At the r2SCAN meta-GGA level, a (11$\bar{2}$0) slab of Ge$_4$C (space group R$\bar{3}$m) (5.6 Å film) shows a mean distance to the nearest neighbour of 2.148 Å, a distance between the film's outermost nuclei of 4.878 Å and a shortest distance between two atoms of 1.534 Å. At the r²SCAN+D3(BJ) level, a sheet of TiSn2Se6 (space group C2/m) (1 layer) shows a mean distance to the nearest neighbour of 2.635 Å, a height between the outermost atoms of 3.167 Å, a lattice constant a of 3.734 Å and a lattice constant b of 19.61 Å. At the r2SCAN meta-GGA level, a (010) slab of Sc$_6$Zn$_5$Sn (space group Cmmm) (21.3 Å film) shows a mean distance to the nearest neighbour of 2.863 Å, a distance between the film's outermost nuclei of 19.26 Å and a shortest distance between two atoms of 2.833 Å. According to r2SCAN meta-GGA, the (110) surface of La2InGa (space group P4/mmm) (10.7 Å film) has a mean distance to the nearest neighbour of 3.277 Å, a distance between the film's outermost nuclei of 8.456 Å and a shortest distance between two atoms of 3.192 Å. According to DFT (PBEsol), a (100) slab of BaYb$_2$NiO$_5$ (space group Immm) (7.4 Å film) has a mean distance to the nearest neighbour of 2.128 Å, a distance between the film's outermost nuclei of 6.122 Å and a shortest distance between two atoms of 1.866 Å. At the r2SCAN meta-GGA level, the (100) surface of BaAgSb (space group I41md) (4.7 Å film) shows a mean distance to the nearest neighbour of 2.928 Å, a distance between the film's outermost nuclei of 4.211 Å and a shortest distance between two atoms of 2.703 Å. According to DFT (PBEsol), a slab cut parallel to the (001) plane of La$_3$RhSe$_2$ (about 9 Å thick (on the ordered crystal's own axes), with S for the outermost Se) has a mean distance to the nearest neighbour of 2.775 Å, a height between the outermost atoms of 5.841 Å and a distance from a replaced site to the nearest atom of the rest of the film of 2.920 Å. According to r2SCAN meta-GGA, a (010) slab of Y$_7$Pd$_2$Se$_2$ (space group Imm2) (22.7 Å film) has a mean distance to the nearest neighbour of 2.886 Å, a distance between the film's outermost nuclei of 21.38 Å and a shortest distance between two atoms of 2.718 Å.